[DFT-HSE06] Ba2MnV2O8(OH) (P2_1/m): ion-clamped dielectric constant = 3.72, optical refractive index = 1.93, birefringence Δn = 0.089, optical reflectivity at photon energies below Eg = 0.100, αe = 23.3 Å³ per formula unit
[r²SCAN and r²SCAN+rVV10] CH5FO4PSc (P2_12_12_1): ion-clamped dielectric constant = 2.62, ionic contribution to the dielectric constant = 3.79, optical refractive index = 1.62, birefringence Δn = 0.014, optical reflectivity at photon energies below Eg = 0.056, αe = 10.7 Å³ per formula unit